Q: What does DFT (PBEsol) give for hexagonal PtSiTi (P63mc, #186)?
A: The mean density of states in a window of roughly ±0.4 eV centred on E_F is 0.415 states/eV per atom.

Task: estimate the vdW-DF-cx result for sodium on the strontium site in tetragonal PdSbSr (I41md, #109) (sublattice concentration 1/10).
Answer: mean density of states in a window of roughly ±0.4 eV centred on E_F 0.471 states/eV per atom